Computed values

[r2SCAN+rVV10] ordered GeSe0.5Te0.5 in #11: shortest distance from Te to its first shell of neighbours = 2.794 Å, longest distance from Te to its first shell of neighbours = 3.400 Å
[SCAN] Se2Te in #96, (110) biaxial strain, ε = +2%: calculated smallest direct gap = 1.147 eV